| Formula | Case | Method | Remark | V_built-in (top-electrode minus bottom-electrode electron barrier, zero electric displacement) [V] |
|---|---|---|---|---|
| orthorhombic (Pca2_1) Hf0.5Zr0.5O2(001) ferroelectric capacitor with Mo(110) electrodes at zero bias | 8 cation planes thick, ordered alloy, bcc Mo strained to fit the film, abrupt single-domain model, polarization counted from cubic fluorite, with Nb in place of all the outermost cations and 1/2 O added for each outermost cation at its top interface | RPBE on r2SCAN+rVV10 geometries | not checked against measurements; such voltages were far off in lab checks, mostly with the wrong sign | 0.31 |
| MFM capacitor at V = 0 (film: Pca21 Hf0.5Zr0.5O2 (001), both electrodes: TiN (111) with Ti termination) | 8 cation planes thick, ordered alloy, rock-salt TiN strained to fit the film, abrupt single-domain model, polarization counted from cubic fluorite, with 1/6 O removed for each outermost cation at its top interface | PBEsol on r2SCAN+rVV10 geometries | not checked against measurements; a band edge is near the Fermi level in r2SCAN+rVV10, so carriers may spill into the film; such voltages were far off in lab checks, mostly with the wrong sign | -0.10 |
| shorted capacitor of wurtzite Al0.67Sc0.33N (0001) on Pt(111) and under Ti-ended TiN(111) | 8 cation planes thick, ordered alloy with zigzag chains of the rarer cation, fcc Pt and rock-salt TiN strained to fit the film, abrupt single-domain model | LDA on r2SCAN+rVV10 geometries | not checked against measurements; the top electrode is strained by up to 5.6%; such voltages were far off in lab checks, mostly with the wrong sign | -0.73 |
| orthorhombic (Pca2_1) Hf0.5Zr0.5O2(001) ferroelectric capacitor with W(110) electrodes at zero bias | thickness: 8 cation planes, alloy: ordered, electrodes: bcc W strained to the film, model: abrupt, single-domain, P reference: cubic fluorite, top interface: 1/2 added N per outermost cation | r2SCAN+rVV10 | not checked against measurements; such voltages were far off in lab checks, mostly with the wrong sign | 0.06 |
| shorted capacitor of wurtzite Al0.67Sc0.33N (0001) on Ti-ended TiN(111) and under Ru(0001) | 8 cation planes thick, ordered alloy with zigzag chains of the rarer cation, rock-salt TiN and hcp Ru strained to fit the film, abrupt single-domain model | r2SCAN+rVV10 | not checked against measurements; the bottom electrode is strained by up to 5.6%; such voltages were far off in lab checks, mostly with the wrong sign | 0.41 |
| orthorhombic (Pca2_1) Hf0.5Zr0.5O2(111) ferroelectric capacitor with Ru(0001) electrodes at zero bias | 6 cation planes thick, ordered alloy, hcp Ru strained to fit the film, abrupt single-domain model, polarization counted from cubic fluorite, with 1/4 O added for each outermost cation at its top interface | TASK on r2SCAN+rVV10 geometries | not checked against measurements; such voltages were far off in lab checks, mostly with the wrong sign | -0.01 |
| (0001)-oriented wurtzite Al0.67Sc0.33N between shorted (111)-oriented platinum electrodes | 8 cation planes thick, ordered alloy with zigzag chains of the rarer cation, fcc Pt strained to fit the film, single domain, with 1 N added for each outermost cation at its top interface | TASK on r2SCAN+rVV10 geometries | not checked against measurements; an interface reacted; such voltages were far off in lab checks, mostly with the wrong sign | 0.06 |
| (0001)-oriented wurtzite Al0.67Sc0.33N between shorted (111)-oriented aluminum electrodes | 8 cation planes thick, ordered alloy with zigzag chains of the rarer cation, fcc Al strained to fit the film, abrupt single-domain model, with 1/3 O added for each outermost cation at its top interface | LDA on r2SCAN+rVV10 geometries | not checked against measurements; an electrode reconstructed; such voltages were far off in lab checks, mostly with the wrong sign | 0.36 |
| a shorted capacitor of tetragonal (P4mm) PbTiO3 (001) between Pd(001) electrodes | 16 cation planes thick, ending in TiO2 below and PbO above, fcc Pd strained to fit the film, abrupt single-domain model | LDA on r2SCAN+rVV10 geometries | not checked against measurements; carriers spilled into the film in r2SCAN+rVV10, so barriers and fields reflect a pinned band edge, not the interface; such voltages were far off in lab checks, mostly with the wrong sign | 0.69 |
| a shorted capacitor of tetragonal (P4mm) BaTiO3 (001) between RuO2-ended SrRuO3(001) electrodes | 17 cation planes thick, ending in BaO, cubic perovskite SrRuO3 strained to fit the film, abrupt single-domain model, with Sr in place of all the outermost cations at its top interface | LDA on r2SCAN+rVV10 geometries | not checked against measurements; sensitive to spin; a band edge may be pinned at the Fermi level; such voltages were far off in lab checks, mostly with the wrong sign | 0.06 |